Simulation summary

formula & symmetry & functional & energy of mixing from ScMnPb and ScMnSi in the P4/nmm structure [meV/atom] & Poisson's ratio (Hill average) & longitudinal speed of sound in a polycrystal [km/s] & transverse speed of sound in a polycrystal [km/s] & elastic Debye temperature [K] \\
\hline
Sc$_{4}$Mn$_{4}$Pb$_{3}$Si & No. 107 & DFT-PBEsol & 39.31 & 0.300 & 4.388 & 2.344 & 293.9 \\